First-principles data

crystal	symmetry	theory	formation energy from the elements [eV per atom]
Ti3SeS	Cmcm	GGA-PBEsol	-1.1
Ca2TiPtO6	I4/m	MACE-MPA-0 (machine-learned potential)	-2.5